DFT results

1. MgInSb (No. 62): r²SCAN+rVV10 shifted to the HSE06 gap refractive index at 589 nm (along a) 5.03, refractive index at 589 nm (along b) 4.16, refractive index at 589 nm (along c) 5.81
2. K$_{2}$CeHo$_{2}$S$_{6}$ (No. 12): r²SCAN+rVV10 shifted to the HSE06 gap refractive index at 589 nm (perpendicular to the ab plane) 2.14, refractive index at 589 nm (along a) 2.44, refractive index at 589 nm (along b) 2.45
3. monoclinic Cl$_{6}$K$_{2}$Ru (C2/m): r²SCAN+rVV10 shifted to the HSE06 gap refractive index at 589 nm (along b) 2.04, refractive index at 589 nm (at 44° from c) 2.04, refractive index at 589 nm (at 30° from a) 2.20
4. K2ZnP4O12 (Cc): r²SCAN shifted to the HSE06 gap refractive index at 589 nm (at 3° from a) 1.57, refractive index at 589 nm (nearly perpendicular to the ab plane) 1.58, refractive index at 589 nm (along b) 1.58
5. Ca$_{2}$(O$_{2}$)Br$_{3}$ (No. 12): r²SCAN+rVV10 shifted to the HSE06 gap refractive index at 589 nm (at 9° from a) 1.78, refractive index at 589 nm (nearly perpendicular to the ab plane) 1.83, refractive index at 589 nm (along b) 1.88
6. NbSbO$_{5}$ (No. 15): r²SCAN shifted to the HSE06 gap refractive index at 589 nm (along c) 2.05, refractive index at 589 nm (along b) 2.11, refractive index at 589 nm (perpendicular to the bc plane) 2.34
7. Na2CaZnAs2 (Pmc21): r²SCAN shifted to the HSE06 gap refractive index at 589 nm (along a) 3.62, refractive index at 589 nm (along b) 3.39, refractive index at 589 nm (along c) 3.47
8. SrAg$_{2}$GaF$_{8}$ (No. 10): r²SCAN shifted to the HSE06 gap refractive index at 589 nm (along b) 0.87, refractive index at 589 nm (at 7° from a) 1.54, refractive index at 589 nm (nearly perpendicular to the ab plane) 1.69
9. Tl4USe5 (I4/m): r²SCAN+rVV10 shifted to the HSE06 gap refractive index at 589 nm (across c) 3.79, refractive index at 589 nm (along c) 3.90
10. BiCrF6 (R-3): r²SCAN+U shifted to the HSE06 gap refractive index at 589 nm (across c) 1.65, refractive index at 589 nm (along c) 1.67
11. Sr$_{4}$Nb$_{3}$O$_{10}$(PO$_{4}$) (No. 1): r²SCAN shifted to the HSE06 gap refractive index at 589 nm (at 20° from a) 1.99, refractive index at 589 nm (at 42° from c) 2.00, refractive index at 589 nm (at 40° from b) 2.07
12. C$_{12}$H$_{14}$O$_{6}$ (No. 14): r²SCAN+rVV10 shifted to the HSE06 gap refractive index at 589 nm (nearly perpendicular to the bc plane) 1.63, refractive index at 589 nm (along b) 1.83, refractive index at 589 nm (at 4° from c) 1.97
13. Na$_{2}$Pb(BO$_{3}$)$_{2}$ (No. 148): r²SCAN shifted to the HSE06 gap refractive index at 589 nm (across c) 1.91, refractive index at 589 nm (along c) 1.79
14. bismuth telluroiodide (BiTeI) (No. 156): r²SCAN shifted to the HSE06 gap with spin–orbit coupling refractive index at 589 nm (across c) 4.18, refractive index at 589 nm (along c) 4.23
15. barysilite (Pb$_{8}$MnSi$_{6}$O$_{21}$): r²SCAN+U shifted to the HSE06 gap refractive index at 589 nm (across c) 2.04, refractive index at 589 nm (along c) 2.02
16. FrReF$_{8}$ (No. 129): r²SCAN shifted to the HSE06 gap refractive index at 589 nm (across c) 1.70, refractive index at 589 nm (along c) 1.67
17. Sb$_{3}$PoO$_{9}$ (No. 63): r²SCAN shifted to the HSE06 gap refractive index at 589 nm (along a) 2.65, refractive index at 589 nm (along b) 2.60, refractive index at 589 nm (along c) 3.02
18. Rb$_{3}$PrBi$_{2}$Se$_{6}$ (No. 12): r²SCAN+rVV10 shifted to the HSE06 gap refractive index at 589 nm (perpendicular to the ab plane) 2.76, refractive index at 589 nm (along b) 3.13, refractive index at 589 nm (along a) 3.14
19. SrDyAgSe$_{3}$ (No. 11): r²SCAN+rVV10 shifted to the HSE06 gap refractive index at 589 nm (at 16° from c) 2.74, refractive index at 589 nm (at 31° from a) 2.78, refractive index at 589 nm (along b) 2.86
20. CaMg$_{14}$TiO$_{16}$ (No. 123): r²SCAN+U shifted to the HSE06 gap refractive index at 589 nm (across c) 1.79, refractive index at 589 nm (along c) 1.81
21. AlTaO4 (C2/m): r²SCAN shifted to the HSE06 gap refractive index at 589 nm (at 9° from a) 1.90, refractive index at 589 nm (along b) 1.90, refractive index at 589 nm (nearly perpendicular to the ab plane) 1.97
22. RbAgNiCl$_{6}$ (No. 149): r²SCAN+U+rVV10 shifted to the HSE06 gap refractive index at 589 nm (across c) 2.66, refractive index at 589 nm (along c) 1.49
23. Ba$_{8}$SrSb$_{6}$ (No. 148): r²SCAN+rVV10 shifted to the HSE06 gap refractive index at 589 nm (across c) 3.27, refractive index at 589 nm (along c) 3.24
24. Rb$_{3}$(AsF$_{6}$)Cl$_{2}$ (No. 12): r²SCAN shifted to the HSE06 gap refractive index at 589 nm (along b) 1.44, refractive index at 589 nm (along a) 1.45, refractive index at 589 nm (along c) 1.46